First-principles data

r²SCAN+rVV10 run on monoclinic Pb(SH)Br (#12) finished: nearest-neighbour H–S distance = 1.35 Å, nearest-neighbour Pb–S distance = 2.81 Å, nearest-neighbour H–Br distance = 2.94 Å
r²SCAN+U run on Sr2Cu(AsO4)2 (C2/m) finished: nearest-neighbour As–O distance = 1.66 Å, nearest-neighbour Cu–O distance = 1.94 Å, nearest-neighbour Sr–O distance = 2.45 Å
r²SCAN run on tetragonal Ta3W4 (#139) finished: W–W nearest-neighbor distance = 2.74 Å, nearest-neighbour Ta–W distance = 2.80 Å
r²SCAN run on SrCu8P4 (I4/m) finished: nearest-neighbour Cu–P distance = 2.24 Å, nearest-neighbour Sr–P distance = 3.34 Å
r²SCAN run on cubic MoMnAs (#216) finished: nearest-neighbour Mn–As distance = 2.43 Å, nearest-neighbour Mo–Mn distance = 2.43 Å
r²SCAN run on Nb2S2ICl (Imm2) finished: nearest-neighbour Nb–S distance = 2.39 Å, nearest-neighbour Nb–Cl distance = 2.71 Å, nearest-neighbour Nb–I distance = 2.99 Å
r²SCAN+rVV10 run on monoclinic ordered Rb2Sn0.5Si0.5S3 (#8) finished: nearest-neighbour Si–S distance = 2.08 Å, nearest-neighbour Sn–S distance = 2.33 Å, nearest-neighbour Rb–S distance = 3.20 Å
r²SCAN+rVV10 run on triclinic C22H22N2O6 (#2) finished: nearest-neighbour H–O distance = 1.00 Å, nearest-neighbour H–N distance = 1.03 Å, nearest-neighbour C–H distance = 1.08 Å, nearest-neighbour C–O distance = 1.22 Å, C–C nearest-neighbor distance = 1.39 Å